Simulation summary

compound & symmetry & case & method & remark & result \\
\hline
solid In(C5H10NOS)(Et)2 (C5H10NOS has SMILES CCN(CC)C(=O)[S-]) & - & molecules joined by long bonds, space group P21/c, 4 formula units per primitive cell & rev-vdW-DF2 & - & mean In-S bond length 2.628 Å; mean In-C bond length 2.185 Å; shortest intermolecular C-H contact 2.75 Å; shortest intermolecular H-H contact 2.19 Å; shortest intermolecular S-H contact 2.98 Å; shortest intermolecular In-O contact 2.50 Å \\
amorphous WO3 with 4.1 OH per nm² (a model of tungsten's native oxide) & - & MoCl5 adsorbed on a full inhibitor layer of butylphosphonic acid (bound by BuPO3H2 + OH* → PC4H10O3* + H2O; 1.4 per nm²), 1.46 nm² cell, gas at 10 Pa & transition-state theory on rev-vdW-DF2//r²SCAN+rVV10 & not checked against measurements; one patch of a glass that a learned potential made; with estimated vibrations & log10 of the equilibrium fractional coverage by the intact molecule, ignoring reactions (400 °C) -8.5 \\
non-crystalline As₂Se₃ & - & reaction As-Se + H2O → As-OH + H-Se of one molecule with one As-Se bond, at one As–Se–As bridge of 86° chosen for a low-energy transition state and product, scissile bond 2.4 Å, 3 Se around the attacked As, 2 As around the leaving Se & rev-vdW-DF2 on r²SCAN+rVV10 geometries & not checked against measurements; a learned potential made the glass & energy of the molecule beside the bond before it reacts (relative to the free gas and the empty glass) 0.71 eV \\
wurtzite Al₀.₇₅Sc₀.₂₅N:O with 6.25% anion-site substitution and 2.08% of cation sites vacant for charge compensation & - & (0001) film, in-plane biaxial strain +2%, a single quasi-random Al₃₅Sc₁₂N₄₅O₃ configuration & DFT-PBEsol & not checked against measurements & longitudinal sound speed along c at open circuit 8.58 km/s \\
amorphous porous organosilicate (SiCOH) with a 2:3 molar ratio of methyl groups to silicon (Si₂₇C₁₈O₄₅H₅₄ structural model) & - & one Cl2 molecule, at one supercell's bottleneck, with a closest Cl–H contact of 2.62 Å and its centre 2.77 Å from the nearest atom of the empty host & transition-state theory on r²SCAN+rVV10 & not checked against measurements; the glass is a bond-switching model; for the intact gas, which may also react with the glass; a lower path may be missing; the top is approximate, as no saddle converged; uncertain by an order of magnitude or more; a real film may be far more permeable & log10 of the permeability in mol/(m s Pa) (that cell's, dilute gas, 200 °C) -12.2; log10 of the permeability in mol/(m s Pa) (that cell's, dilute gas, 400 °C) -12.8 \\
Zn-Hf co-doped wurtzite AlN with 16.7% Zn and 16.7% Hf on the cation sites & - & unstressed, one Al₃₂Zn₈Hf₈N₄₈ SQS, uniform polarity inversion across the flat-layer hexagonal state & r²SCAN+rVV10 & this method missed its lab check; real films switch at far lower fields & intrinsic coercive field from the path's steepest slope (forward) 20.3 MV/cm; intrinsic coercive field from the path's steepest slope (backward) 20.0 MV/cm \\
Cu & Fm-3m & in uniaxial strain normal to (110), lateral lattice held & DFT-PBEsol & - & true tensile stress (at 1.2% tensile strain) 3.04 GPa; true tensile stress (at 3% tensile strain) 6.93 GPa; true tensile stress (at 6% tensile strain) 11.9 GPa; true tensile stress (at 9% tensile strain) 15.4 GPa; true tensile stress (at 12% tensile strain) 18.0 GPa \\
gaseous MoCl4⁺ & - & doublet, cation of: molybdenum tetrachloride & ωB97X-D3(BJ) & - & Hirshfeld charge on the Mo atom 0.78 e; Hirshfeld charge on each Cl atom 0.06 e; Hirshfeld spin population on the Mo atom 0.73; Hirshfeld spin population on each Cl atom 0.07 \\
cadmium selenide (CdSe) & P6₃mc & (0001) I1 intrinsic stacking fault, with a periodicity of 53 Å & HSE06 on r²SCAN geometries & - & theoretical band gap narrowing 0.006 eV; valence band edge relative to the perfect crystal's 0.001 eV; conduction band edge relative to the perfect crystal's -0.005 eV; theoretical band gap without the fault 1.547 eV \\
amorphous indium zinc oxide with an atomic In:Zn ratio of 1:1 & - & Zn atom (bonded to 4 O at 1.92 to 2.14 Å), quenched sample no. 1, free of defects & DFT (r2SCAN) & such values missed their lab check; a learned potential made the glass & quadrupole coupling C_Q of ⁶⁷Zn 32.9 MHz; field-gradient asymmetry η 0.11 \\
capacitor stack at 0 V (film: wurtzite Al₀.₇₅Sc₀.₂₅N (0001), both electrodes: Zr (0001)) & - & monodomain film with 8 cation planes, chemically ordered with the minority cation in zigzag chains, lattice mismatch taken up by straining the hcp Zr & HSE06 band edges on the r²SCAN+rVV10 line-up & this method missed its lab check; an interface reacted & electron barrier (interface that the polarization points away from) 1.16 eV; electron barrier (interface that the polarization points toward) 2.11 eV; hole barrier (interface that the polarization points away from) 3.97 eV; hole barrier (interface that the polarization points toward) 3.03 eV \\
surface reaction HN(CH₃)₂(a) → N(CH₃)₂(a) + H(a) on the N termination of ε-TaN(101̄1) & - & - & harmonic transition-state theory on r²SCAN+rVV10//rev-vdW-DF2 & the same calculation in rev-vdW-DF2 missed its lab check on barriers & log10 of the forward rate constant in s⁻¹ (200 °C) 5.6; log10 of the forward rate constant in s⁻¹ (300 °C) 6.9; log10 of the forward rate constant in s⁻¹ (400 °C) 7.8; log10 of the backward rate constant in s⁻¹ (300 °C, per site at unit coverages) -2.3; log10 of the reaction probability per collision from the gas (300 °C) 0.0 \\
reaction CoCp(CO)2* + H* → Co(CO)2* + CpH* on Co/Si-terminated CoSi(100) & - & - & r²SCAN+rVV10//rev-vdW-DF2 & this method puts whole depositions too far uphill; the slab's lower magnetic state isn't used & reaction energy (each species adsorbed separately) -0.49 eV \\
reaction Mo(N(CH3)2)3N* → Mo(N(CH3)2)2N* + N(CH3)2* on Mo/N-terminated β-Mo2N(001) & - & - & r²SCAN+rVV10//rev-vdW-DF2 & the same calculation in rev-vdW-DF2 missed its lab check & activation barrier from the adsorbed reactant 0.70 eV \\
substrate-free HfO₂ film 6 cation layers thick, cut parallel to the (110) plane of the tetragonal P42/nmc crystal & - & indices w.r.t. 3.6×3.6×5.2 Å cell, O swapped for 2 F on both sides, 1× per side per 26 Å² & r²SCAN+rVV10 & not checked against measurements; it may have no barrier to the lower form; only metastable & surface stress along the cell's 5.04 Å edge (positive if tensile) 0.79 N/m; surface stress perpendicular to the cell's 5.04 Å edge (positive if tensile) 2.57 N/m; magnitude of the shear surface stress along the cell's 5.04 Å edge 0.19 N/m \\
3C-silicon carbide & - & Liᵢ, [defect] = 1×10²⁰ cm⁻³, q = +1, ignoring scattering from mobile carriers & HSE06 (partly with r²SCAN force constants) + T-matrix and Boltzmann transport & the same calculation in r2SCAN missed its lab check on dopants that give free carriers; the defect's scattering is probably a little low & mean phonon-defect scattering rate (2 THz) 0.038 ns⁻¹; mean phonon-defect scattering rate (3 THz) 0.21 ns⁻¹; mean phonon-defect scattering rate (4 THz) 0.73 ns⁻¹; mean phonon-defect scattering rate (6 THz) 3.9 ns⁻¹; mean phonon-defect scattering rate (8 THz) 19 ns⁻¹; mean phonon-defect scattering rate (12 THz) 64 ns⁻¹ \\
the 180° domain wall on (21-30) in wurtzite AlN & - & an IDB* with a kink every 2½ cells, whose step moves those kinks, at -3% biaxial strain across the polar axis & HSE06 on r²SCAN+rVV10 geometries & not checked against measurements & wall energy 323.9 mJ/m²; barrier for the whole wall to move one step 271.1 mJ/m² \\
elementary step N₂H₄* + Br* ⟶ NH₂NH* + HBr* on Br-precovered Mo(110) at 3.6 Br per nm² & - & lateral cell area: 1.12 nm² & RPBE//rev-vdW-DF2 & - & activation barrier from the separately adsorbed reactants 2.00 eV; reverse activation barrier from the separately adsorbed products 0.64 eV \\
a-InGaZnO (In:Ga:Zn = 10:1:1) & - & O atom (of those within 4 Å) whose 1s level changes most at an O vacancy (charge 0) & r²SCAN with half a core hole & such values missed their lab check; a learned potential made the glass; most sites may ionize in a larger cell; some sites include a lasting rearrangement of the glass & shift of the onset of the O K-edge absorption (relative to the same atom without the defect, mean over 14 sites) -0.51 eV; shift of the onset of the O K-edge absorption (relative to the same atom without the defect, lowest of 14 sites) -1.02 eV; shift of the onset of the O K-edge absorption (relative to the same atom without the defect, highest of 14 sites) 0.08 eV; scatter (1σ) of the shift of the onset of the O K-edge absorption (over 14 sites) 0.27 eV; shift of the onset of the O K-edge absorption (relative to the same atom without the defect, mean over the 3 sites where it's bonded to 2 In and 1 Ga) -0.62 eV; shift of the onset of the O K-edge absorption (relative to the same atom without the defect, mean over the 5 sites where it's bonded to 4 In) -0.44 eV \\
Si-substituted rutile TiO₂ (4 Si_Ti per 8-f.u. cell) & - & single quasi-random configuration, monoclinic Cm, ideal rutile axes a ≤ b, monodomain at 0 K, cell clamped at its zero-stress dimensions & DFT (LDA) & the same calculation in r2SCAN+rVV10 missed its lab check; the cell is polar, so this may be a frozen ferroelectric's response; undoped rutile TiO2 comes out much too soft & permittivity between fields of ±1 MV/cm (along b) 32.1; polarization induced by 1 MV/cm (along b, in the stiffer sense) 2.73 μC/cm²; energy density stored at 1 MV/cm (along b, in the stiffer sense) 1.36 J/cm³; polarization induced by 1 MV/cm (along b, in the softer sense) 2.77 μC/cm²; energy density stored at 1 MV/cm (along b, in the softer sense) 1.38 J/cm³ \\
Si dangling bond (backed by three O) with added H near the interface of SiO2 on Si(001) (model 2) & - & depth in a-SiO₂ = 2.6 Å, relative to interface 1 & DFT (r2SCAN) & one site in one model; a lower structure may be missing; the same calculation in HSE06 missed its lab check & passivation reaction energy (negative if exothermic) exchanging atoms with H2 molecules (Fermi level at mid-gap of Si) -1.92 eV \\
pristine W(110) & - & reaction Hf(MeCp)2Me(OMe) → C14H19HfO* + H* (by C-H scission; Hf(MeCp)2Me(OMe) = methoxo(methyl)bis(methylcyclopentadienyl)hafnium) at a full inhibitor layer of acetylacetone (enol) (bound by Hacac → C5H7O2* + ½ H2; 2.7 per nm²), slab cell with a surface area of 1.48 nm² & rev-vdW-DF2//r²SCAN+rVV10 & not checked against measurements; an unconfirmed saddle & transition-state energy (relative to the separated reactants) 1.19 eV; activation barrier (from the adsorbed state) 1.87 eV; shift of the transition-state energy by the inhibitor (inhibited less uninhibited surface, each at its best site) 3.59 eV \\
amorphous indium gallium oxide with an atomic In:Ga ratio of 1:5 & - & Ga atom (bonded to 4 O; 3.43 Å from the defect) at an O vacancy (charge 0; the missing O was bonded to 3 Ga; nearest metals Ga at 1.4 Å, Ga at 1.5 Å, Ga at 2.3 Å, Ga at 2.7 Å and Ga at 3.4 Å) & LAK on r²SCAN geometries & such values missed their lab check; a learned potential made the glass; includes a lasting rearrangement of the glass & quadrupole coupling C_Q of ⁷¹Ga 17.7 MHz \\
initially clean Ge(100)-p(2×2) with buckled dimers after adsorption of 1.6 F atoms per nm² & - & reaction 1/2 F2(g) → F(surface), A = 1.28 nm² per surface cell & rev-vdW-DF2//r²SCAN+rVV10 & r2SCAN+rVV10 missed its lab check on metals & mean reaction energy (from zero up to this coverage) -3.54 eV \\